an optimally tuned hybrid with spin-orbit coupling predicts that AgCuZnSiTe4 in I-4, #82 has a calculated band gap of 0.94 eV.
HSE predicts that Na4P2Se6 in Cmce, #64 has a calculated band gap of 2.92 eV.